{"compound": "Pca2₁ HfO2 with Al on 12.5% and Mo on 6.25% of the cation sites", "system": "cell and ions relaxed to zero stress, single Hf26Al4Mo2O64 SQS cell", "method": "DFT (LDA)", "remark": "not checked against measurements", "a-axis lattice constant [Å]": 5.171, "cell parameter b [Å]": 4.922, "unit-cell parameter c [Å]": 4.960}
{"compound": "KTO", "space_group": "Pm-3m, #221", "system": "cubic perovskite (Pm-3m)", "method": "RPBE", "cell parameter a [Å]": 4.055, "experimental value": "a = 3.989 Å (perovskite)"}
{"compound": "zinc blende AlN with Ga on 16.7% of the cation sites and Gd on 16.7% of the cation sites", "system": "stress-free, one quasi-random Al32Ga8Gd8N48 cell", "method": "r²SCAN+rVV10", "remark": "not checked against measurements", "a-axis lattice constant [Å]": 4.537}
{"compound": "Zr-doped layered hexagonal AlN with charge-compensating cation vacancies (Zr on 6.25%, vacancies on 2.08% of cation sites), layers held flat", "system": "epitaxially strained to the (0001) plane of the wurtzite phase at 0% biaxial strain, single Al44Zr3N48 SQS", "method": "DFT-PBEsol", "remark": "not checked against measurements", "a-axis lattice constant [Å]": 3.158, "unit-cell parameter c [Å]": 4.434}